Relaxed structures from a DFT study of Mn on Al's site in Al2O3 (R-3c)

They can include metastable forms and reference structures, such as a clean host or a free molecule. Learned potentials proposed many of the starting structures, and made any amorphous part.

A periodic cell (Al75MnO114, net moment 4 μB), relaxed in HSE06:
190
Lattice="4.7596 10.9917 -4.3321 7.1393 -9.6178 -4.3321 -11.8989 -1.374 -4.3321" pbc="T T T"
Al -0.003 0.001 -11.07
Al 0 -2.74 -10.592
Al -2.38 1.375 -10.588
Al 2.38 1.369 -10.578
O -3.119 -5.372 -9.754
O -0.931 -4.103 -9.753
O 4.038 1.259 -9.75
O -3.113 -2.854 -9.746
O 1.651 -2.859 -9.749
O -0.73 -1.257 -9.747
O 4.032 -1.27 -9.745
O -3.304 0.004 -9.744
O 1.458 -0.001 -9.746
O 6.226 -0.023 -9.714
O -0.729 1.263 -9.747
O -3.109 2.86 -9.746
O 1.649 2.86 -9.742
O -0.924 4.121 -9.747
O -3.108 5.385 -9.746
Al -4.763 -5.492 -8.904
Al -0.014 -5.482 -8.931
Al -2.382 -1.37 -8.904
Al 2.381 -1.376 -8.903
Al 7.146 -1.386 -8.893
Al -0.002 2.748 -8.903
Al 4.763 2.746 -8.909
Al -4.762 2.751 -8.909
Al -2.378 6.868 -8.901
Al -4.764 -8.238 -8.423
Al -2.386 -4.116 -8.429
Al 2.378 -4.125 -8.422
Al -4.764 0.003 -8.418
Al -0.001 0 -8.423
Al 4.768 -0.005 -8.415
Al 9.518 0 -8.422
Al -2.38 4.119 -8.423
Al 2.38 4.118 -8.421
Al -4.756 8.246 -8.421
O -3.843 -9.618 -7.582
O -6.412 -8.355 -7.58
O -1.698 -8.346 -7.567
O -4.037 -6.753 -7.58
O 0.742 -6.717 -7.571
O -6.22 -5.494 -7.579
O -1.46 -5.495 -7.592
O 3.303 -5.499 -7.579
O -4.034 -4.232 -7.581
O 0.724 -4.225 -7.586
O 5.486 -4.236 -7.579
O -6.411 -2.631 -7.579
O -1.653 -2.633 -7.582
O 3.107 -2.638 -7.579
O 7.863 -2.637 -7.581
O -3.839 -1.371 -7.579
O 0.923 -1.372 -7.581
O 5.68 -1.379 -7.568
O 10.444 -1.367 -7.583
O -6.418 -0.101 -7.574
O -1.652 -0.112 -7.58
O 3.111 -0.113 -7.582
O 7.871 -0.114 -7.571
O -4.033 1.487 -7.577
O 0.728 1.483 -7.582
O 5.49 1.486 -7.578
O 10.247 1.487 -7.58
O -1.459 2.745 -7.581
O 3.304 2.745 -7.585
O 8.062 2.748 -7.58
O -6.209 2.753 -7.596
O -4.03 4.012 -7.581
O 0.727 4.007 -7.583
O 5.489 4.009 -7.585
O -6.413 5.61 -7.583
O -1.651 5.599 -7.579
O 3.111 5.603 -7.585
O -3.837 6.869 -7.58
O 0.927 6.862 -7.582
O -6.408 8.135 -7.581
O -1.646 8.108 -7.574
O -4.026 9.735 -7.58
Al -7.157 1.405 -6.755
Al -7.14 -6.869 -6.737
Al -2.392 -6.85 -6.729
Al 2.395 -6.879 -6.729
Al 4.757 -2.75 -6.735
Al -4.758 -2.747 -6.736
Al -0.002 -2.744 -6.741
Al 9.517 -2.739 -6.746
Al -2.381 1.371 -6.736
Al 2.38 1.373 -6.742
Al 7.141 1.374 -6.735
Al -4.762 5.498 -6.739
Al 0.001 5.491 -6.739
Al 4.763 5.496 -6.743
Al -2.37 9.589 -6.725
Al -4.766 -5.494 -6.257
Al 0.002 -5.486 -6.259
Al 4.76 -5.494 -6.257
Al -7.132 -1.374 -6.261
Al -2.38 -1.376 -6.257
Al 2.38 -1.375 -6.257
Al 7.134 -1.372 -6.251
Al -0.003 2.745 -6.258
Al 4.761 2.747 -6.261
Al -9.54 2.768 -6.281
Al -4.754 2.756 -6.263
Al -2.377 6.858 -6.254
Al 2.382 6.866 -6.258
Al 7.141 6.872 -6.257
Al 2.387 -9.649 -6.244
O -7.884 2.728 -5.53
O 4.037 -9.736 -5.409
O 1.654 -8.138 -5.42
O 6.411 -8.131 -5.415
O -0.922 -6.869 -5.421
O 3.84 -6.871 -5.413
O -3.11 -5.607 -5.416
O 1.654 -5.608 -5.412
O 6.408 -5.606 -5.413
O -5.488 -4.012 -5.414
O -0.728 -4.009 -5.418
O 4.03 -4.01 -5.414
O -3.299 -2.754 -5.419
O -8.059 -2.743 -5.412
O 1.458 -2.748 -5.415
O 6.213 -2.746 -5.41
O -10.25 -1.485 -5.414
O -5.484 -1.491 -5.415
O -0.728 -1.487 -5.415
O 4.028 -1.485 -5.411
O -7.892 0.118 -5.422
O -3.106 0.109 -5.413
O 1.651 0.112 -5.415
O 6.408 0.115 -5.409
O -10.444 1.381 -5.418
O -5.673 1.368 -5.415
O -0.923 1.372 -5.414
O 3.836 1.374 -5.418
O -3.109 2.635 -5.414
O 1.649 2.635 -5.422
O 6.41 2.637 -5.415
O -5.488 4.236 -5.417
O -0.731 4.229 -5.414
O 4.032 4.234 -5.423
O -3.304 5.492 -5.412
O 1.452 5.492 -5.424
O 6.218 5.499 -5.42
O -0.728 6.75 -5.411
O 4.036 6.76 -5.422
O 1.659 8.348 -5.407
O 6.414 8.358 -5.414
O 3.842 9.618 -5.417
Al 4.761 -8.246 -4.57
Al -2.376 -4.123 -4.572
Al 2.381 -4.123 -4.572
Al -9.543 -0.001 -4.57
Al 0 -0.001 -4.573
Al 4.756 0.003 -4.572
Al -2.381 4.119 -4.571
Al 2.379 4.124 -4.587
Al 4.762 8.245 -4.575
Al -4.745 -0.023 -4.55
Al 2.38 -6.87 -4.089
Al -4.753 -2.755 -4.085
Al 0.005 -2.749 -4.093
Al 4.759 -2.745 -4.089
Mn -7.141 1.369 -4.083
Al -2.379 1.37 -4.09
Al 2.377 1.375 -4.097
Al -0.004 5.494 -4.093
Al 4.754 5.502 -4.097
O 0.926 -4.122 -3.252
O 3.098 2.864 -3.268
O 0.914 4.122 -3.253
O 3.087 5.405 -3.286
O 3.11 -5.384 -3.248
O -1.64 -2.869 -3.249
O 3.11 -2.858 -3.247
O -3.985 -1.291 -3.25
O 0.732 -1.262 -3.25
O -6.127 -0.125 -3.206
O -1.45 -0.001 -3.247
O 3.302 0.005 -3.246
O -4.026 1.255 -3.247
O 0.729 1.263 -3.25
O -1.652 2.858 -3.248
Al -2.361 -1.384 -2.405
Al 2.381 -1.373 -2.405
Al -0.003 2.746 -2.407
Al 0.001 0.001 -1.928
